Calculated properties

Task: estimate the r2SCAN+rVV10 result for the band of the wag of CH2 bonded to C and S (mixed with the rock of CH3 bonded to C; one mode per cell) at the reacting site after the step EtSH → SEt* + H* (EtSH dissociates at a bond to H) on bare Co(0001) surface (0.8 nm² surface cell) (remark: not checked against measurements; the product may have lower forms).
Answer: infrared intensity per cell for polarization perpendicular to the surface 9.0 km/mol

Task: estimate the r2SCAN result for Y,F-codoped t-HfO₂ (P42/nmc) with 6.25% Y on the cation sublattice and 3.12% F on the anion sublattice (zero external stress, random alloy modelled by one Hf₃₀Y₂O₆₂F₂ SQS) (remark: the same calculation in r2SCAN+rVV10 missed its lab check; the tetragonal cell is distorted, and is tetragonal only on average; the cell is held, and may deform if free).
Answer: mean static dielectric constant at fixed strain 32.9, lowest principal low-frequency permittivity at constant strain, electronic plus ionic 19.5, ε2^S (static, ε1^S ≤ ε2^S ≤ ε3^S, principal values) 35.4 and ε_max^S (static, largest principal value) 43.8